Within r2SCAN+rVV10, the pseudomorphic Zn_2ML/Cu(111) surface (remark: the added element's arrangement is assumed) is found to have a d-band centre of top-layer Zn with respect to E_F of -7.56 eV.